Computed values

Task: estimate the DD-RSH-CAM result for Ni on the Si site (NiSi) in GeSi₃ (P4̄m2) (ordered alloy, 4-fold Si-coordinated 1c site, mean host bond length 2.36 Å) (remark: this charge state isn't settled).
Answer: nearest-neighbour distance dNN of Ni (neighbour: Si), charge +1 2.40 Å and Ni off-site displacement, q = +1 0.19 Å